DFT results

* an O vacancy near the interface of Al2O3 on cation-terminated In0.5Ga0.5As(001), 0.1 Å into the In0.5Ga0.5As from interface 1, the upper cation-terminated (001) face of In0.5Ga0.5As against Al2O3, total charge +1, reaction: H in the O vacancy → the vacancy + H on a nearby anion: HISS (remark: one path at one site in one model; not checked against measurements) forward reaction barrier 1.73 eV, reverse activation energy 1.87 eV, reaction energy -0.15 eV
* an O vacancy near the interface of SiO2 on the polar faces of GaN, 0.7 Å into the amorphous SiO2 from interface 1, the Ga face, (0001), of GaN against SiO2, total charge 0, reaction: the O vacancy + H2 → 2 H on its cations: HISS (remark: one path at one site in one model; not checked against measurements) forward reaction barrier 0.47 eV, reverse activation energy 1.94 eV, reaction energy -1.47 eV
* near-interface Si dangling bond backed by three O, SiO2 on Si(110), 4.3 Å into the amorphous SiO2 from interface 2, total charge 0, reaction: Si• + H2 → Si-H + H: r2SCAN meta-GGA (remark: one path at one site in one model; the reactants have a lower arrangement; the same calculation in HSE06 missed its lab check) forward reaction barrier 0.22 eV
* a Si dangling bond (backed by three N) near the interface of Si3N4 on the polar faces of GaN, 1.0 Å into the amorphous Si3N4 from interface 2, the N face, (000-1), of GaN against Si3N4, total charge 0, reaction: Si• + H2O → Si-OH + H: LC-ωPBE (remark: one path at one site in one model; the released atom ends up bonded, not free; not checked against measurements) forward reaction barrier 0.63 eV
* C₃-back-bonded Si dangling bond near the polar-face interfaces of nitrided SiO2 with 4H-SiC, 0.7 Å into the 4H-SiC from interface 1, the Si face, (0001), of 4H-SiC against nitrided SiO2, total charge 0, reaction: Si• + HF → Si-F + H: r2SCAN meta-GGA (remark: one path at one site in one model; the reactants have a lower arrangement; not checked against measurements) forward reaction barrier 0.94 eV
* Ga DB backed by three As atoms near the GaAs(110)/HfO2 interface, 1.0 Å into the GaAs from interface 1, the upper (110) face of GaAs against HfO2, total charge 0, reaction: Ga• + H2 → Ga-H + H: HISS (remark: one path at one site in one model; the H2 is bound to the site; the released atom ends up bonded, not free; an end point may not be fully relaxed; not checked against measurements) forward reaction barrier 0.78 eV
* regular silicon–oxygen bond near the interface of amorphous SiO2 deposited on amorphous InGaZnO4 (model 2), 0.8 Å into the amorphous SiO2 from interface 2, total charge 0, reaction: Si-O + H2 → Si-H + H-O: RPBE (remark: one path at one site in one model; more than one step, with one saddle converged; no saddle lies above both ends; not checked against measurements) forward reaction barrier 0.94 eV, reverse activation energy 0.00 eV
* oxygen vacancy near the a-HfO2/a-SiO2 interface, 2.7 Å into the amorphous HfO2 from interface 1, total charge +2, reaction: H in the O vacancy + H on a nearby anion → the vacancy + H2: r2SCAN meta-GGA (remark: one path at one site in one model; not checked against measurements) forward reaction barrier 1.14 eV, reverse activation energy 0.24 eV, reaction energy 0.90 eV
* oxygen vacancy near the a-HfO2/a-InGa3Zn2O8 interface, 2.5 Å into the amorphous InGa3Zn2O8 from interface 1, total charge +1, reaction: H in the O vacancy → the vacancy + H on a nearby anion: HISS (remark: one path at one site in one model; not checked against measurements) forward reaction barrier 1.00 eV, reverse activation energy 0.87 eV, reaction energy 0.13 eV
* near-interface regular oxygen atom, a-HfO2 on a-InGaZn4O7, 2.0 Å into the amorphous InGaZn4O7 from interface 2, total charge +1, reaction: O-H → H on another O, sought towards the channel's middle: HSE06 hybrid DFT (remark: one path at one site in one model; the reactants have a lower arrangement; not checked against measurements) forward reaction barrier 0.92 eV, reaction energy -0.26 eV
* oxygen vacancy near the a-Al2O3/a-InGa3Zn2O8 interface, 1.3 Å into the amorphous Al2O3 from interface 2, total charge +2, reaction: H in the O vacancy + H on a nearby anion → the vacancy + H2: HISS (remark: one path at one site in one model; the reactants have a lower arrangement; not checked against measurements) forward reaction barrier 0.89 eV, reaction energy 0.41 eV
* oxygen vacancy near the a-Al2O3/a-InGaZnO4 interface, 1.4 Å into the amorphous Al2O3 from interface 2, total charge 0, reaction: the O vacancy + H2 → 2 H on its cations: HSE06 hybrid DFT (remark: one path at one site in one model; not checked against measurements) forward reaction barrier 1.36 eV, reverse activation energy 2.03 eV, reaction energy -0.67 eV